First-principles data

Rh2ZnPdBi8 [I4/mmm] by PET-OMat-S (machine-learned potential) → average volume per atom 26.7 A^3/atom
TiPtAu [I4mm] by LAK → DOS within ~0.4 eV of EF 0.404 states/eV per atom
Mo₂CrPtN [P4/mmm], neutral N vacancy (V_N), 30-atom cell, chemical potentials of the pure elements by r²SCAN+rVV10 (remark: doubtful: it includes the strain energy of another functional's geometry) → energy of formation 1.65 eV
Hf₄TaSe₁₀ [C2/m] by optB86b-vdW → DOS within ~0.4 eV of EF 0.282 states/eV per atom